DFT results

Crystal	Space group	Functional	Theoretical bandgap [eV]
U2O2Cl5	Cmmm	HSE06 hybrid DFT	1.34